compound; symmetry; theory; calculated widest gap in the density of states around EF [eV]; calculated HOMO-LUMO energy gap ΔEHL [eV]
Al5P4Sb; No. 8; LDA; 0.617; 0.617
In3Ga2Al3P8; No. 8; HSE06; 2.092; 2.092